Compound	Case	Functional	Remark	Enthalpy change from the isolated reactants to the transition state of step 2 of 2 on the S = 1 surface at 298 K [kJ/mol]
gas-phase ligand exchange Ni(dmap)2 + Si2H6 → NiH(dmap) + CH3N(CH3)CH2CH(CH3)OSiH2SiH3	dmap: 1-dimethylamino-2-propoxide	PW6B95-D3(BJ)//ωB97X-D3(BJ)	not checked against measurements	-3.0